SnBaSeO6 (space group P312, #149) was studied in SevenNet-0+D3(BJ) (machine-learned potential) (remark: without LO-TO splitting), where its ω_max(Γ) equals 640 cm^-1.